PBEsol gives Si solute at the (112̄4)[11̄00] STGB in hcp Ru (1.55 solute atoms per nm²) (remark: the same calculation in r2SCAN missed its lab check) a segregation energy from its most stable site in bulk Ru (negative if bound) (most stable site) of -1.16 eV.